Computed values

TlInGe2Br8 [P-1] by r2SCAN+rVV10 => Vzz at the Ge nucleus -11.5 ×10²¹ V/m², asymmetry parameter η of the Ge EFG tensor 0.26, abs(CQ) for Ge 54.6 MHz, highest zero-field quadrupole resonance frequency of the Ge nuclei 9.05 MHz
NaFeP2O6F2 [P21/c] by r2SCAN+U => bulk-to-shear modulus ratio 1.95, speed of longitudinal sound waves 5.54 km/s, shear sound velocity 3.06 km/s, Debye-averaged speed of sound 3.41 km/s, characteristic Debye temperature Θ 439 K, glass limit of κ_lat 1.2 W m-1 K-1
Ag2SnTe3 [Imm2, no. 44] by r2SCAN+rVV10 => C44 18.2 GPa, C55 17.1 GPa, C66 5.8 GPa
vanadium(IV) oxide [Cc, no. 9] by r2SCAN+U => Curie temperature (Tc) 131 K, MFA critical temperature Tc 186 K, θCW 184 K, spin wave (SW) bandwidth WSW 156 meV, Dsw 164 meV Å², exchange stiffness A 1.9 pJ/m [experiment: VO2 (rutile, P42/mnm): Curie-Weiss temperature = -720 K (magnetic susceptibility)]
arsenic dioxide [Pnma, no. 62] by r2SCAN+rVV10 => dE_g/dP 7.4 meV/GPa, calculated band-gap deformation potential dE_g/d ln V -0.27 eV, bulk modulus of elasticity 36.3 GPa
PrPdSb2 [P4/nmm, no. 129] by r2SCAN+rVV10 => Pd–Sb nearest-neighbor distance 2.68 Å, closest Sb–Sb contact distance 3.16 Å, Pr–Sb nearest-neighbor distance 3.32 Å
NiFe5O8 [C2/m, no. 12] by r2SCAN+U shifted to the HSE06 gap => refractive index extrapolated to infinite wavelength 2.39, ε_inf 5.71, refractive index at 589 nm 2.46, birefringence Δn at long wavelengths 0.128, double refraction for 589 nm light 0.251, direct-transition absorption onset at α = 1 × 10⁴ cm⁻¹ 1.35 eV
MgIn [C2/m, no. 12] by DFT-r2SCAN => average QTAIM atomic volume of Mg 8.5 Å3, average QTAIM atomic volume of In 37.9 Å3